Crystal & Symmetry & Case & Method & Remark & Result \\
\hline
chlorine-doped TiO2 in the anatase (I41/amd) structure (Cl on 3.12% of O sites, 1.8×10²¹ Cl atoms per cm³) & - & q = 0 dopants in a periodic supercell, undoped-host r2SCAN lattice parameters, site symmetry C_s, scalar-relativistic & TASK on r2SCAN geometries & the same calculation in HSE06 missed its lab check & theoretical change in the band gap (undoped host with as many electrons in jellium) 0.104 eV; optical effective mass (undoped host with as many electrons in jellium) 1.13 m_e; unscreened plasma energy (undoped host with as many electrons in jellium) 1.50 eV \\
β-gallia & C2/m & S_O defect, O sublattice position coordinated by 3 Ga atoms, mean separation 1.91 Å, total spin magnetization 1 μB (charge state +1), 0 μB (charge state 0) & HISS & one charge is never the lowest (negative U); such values missed their lab check & emission width at 0 K (electron capture at charge +1) 0.52 eV \\
a-GaZnO (Ga:Zn = 1:1) & - & Ga atom (with a share of the trapped electrons; neighbours O at 1.86, 1.91 and 1.91 Å; nearest metal Zn at 2.57 Å; 1.55 Å from the defect) at an O vacancy (charge 0; the missing O was bonded to 1 Ga and 2 Zn; nearest metals Ga at 1.5 Å, Zn at 1.6 Å, Zn at 1.7 Å, Zn at 3.5 Å and Zn at 3.6 Å) & LAK on r2SCAN geometries & such values missed their lab check; a learned potential made the glass & quadrupole coupling C_Q of ⁷¹Ga -22.6 MHz; field-gradient asymmetry η 0.47 \\
reaction cyclo[CH(Si)CHCHCHCH]* → (Cp)* + Si* on Si-terminated Mo5Si3(110) & - & - & rev-vdW-DF2 & not checked against measurements & reaction energy (each species adsorbed separately) 0.48 eV \\
reaction AlH3(N(CH3)3)* → AlH2(N(CH3)3)* + H* on Al/Ir-terminated IrAl(110) precovered with 9.8 F per nm² & - & A = 1.02 nm² & optB88-vdW//rev-vdW-DF2 & the same calculation in rev-vdW-DF2 missed its lab check on clean surfaces' barriers; the layer has a lower arrangement that the search missed; the surface itself rearranges; counts from the reactant's rearranged layer; the top may be too high, as its layer is in a higher form than the reactant's; the search may have missed a lower arrangement of the layer; may include a further rebuilding of the surface & energy of the transition state relative to the gas-phase reactant -4.49 eV \\
C_O with an additional H near the a-SiO2/a-InGaZnO4 interface, model 2 & - & d_int = 3.7 Å (in a-InGaZnO4, from interface #1) & HSE06 & one site in one model; includes a wider rearrangement of the stack; an unsure charge correction; the passivant doesn't stay bonded at the defect; its depth differs with its charge; not checked against measurements & binding energy (positive if bound) relative to a free H atom (Fermi level at the VBM of amorphous InGaZnO4) 4.68 eV; binding energy (positive if bound) relative to a free H atom (Fermi level at mid-gap of amorphous InGaZnO4) 3.36 eV; binding energy (positive if bound) relative to a free H atom (Fermi level at the CBM of amorphous InGaZnO4) 2.05 eV \\
a-InZnO (In:Zn = 2:1) & - & In atom (with a share of the trapped electrons; neighbours O at 2.10, 2.15 and 2.28 Å; H at 1.95 Å; nearest metal In at 2.89 Å; 1.83 Å from the defect) at an O vacancy with one H 3.3 Å away (charge -1; as H on metal; the missing O was bonded to 3 In and 1 Zn; the metals nearest to the vacant site are In at 1.8 Å, In at 1.9 Å, In at 2.0 Å, In at 3.4 Å and In at 3.5 Å) & HSE06 on r2SCAN geometries & such values missed their lab check, which had only other elements; a learned potential made the glass; metals trap two of the electrons, and in HSE06 such forms are almost never as stable as charge +1 & quadrupole coupling C_Q of ¹¹⁵In -163 MHz; field-gradient asymmetry η 0.83 \\
bare β-Mo2N(001) & - & ordered monolayer of the thiol C4H10S (R-SH → RS* + ½ H2, R = butyl), 5.54 molecules per nm², 1 per cell & BEEF-vdW on rev-vdW-DF2 geometries & this kind of calculation missed its lab check; r2SCAN+rVV10's magnetism here may be an artefact; such changes were mostly too negative & change in work function on coating -1.19 eV \\